r2SCAN+rVV10 run on SiAs2S4 (#113) finished: formation energy per atom = -0.35 eV per atom
optB86b-vdW run on LuBiSeS2 (#160) finished: formation energy per atom = -1.22 eV per atom
r2SCAN run on Hf4CoP (P4/mcc) finished: formation energy per atom = -0.61 eV per atom
PBE run on W2Fe3Ni (P63/mmc) finished: formation energy per atom = -0.03 eV per atom
r2SCAN+rVV10 run on Na3Al2Bi3 (#63) finished: formation energy per atom = -0.26 eV per atom
r2SCAN+U run on lithium tetrafluoroaurate (LiAuF4) (#70) finished: formation energy per atom = -1.87 eV per atom
r2SCAN+D4 run on Pt2Xe3F14 (#1) finished: formation energy per atom = -1.05 eV per atom
r2SCAN run on MnPtO4 (#10) finished: formation energy per atom = -1.29 eV per atom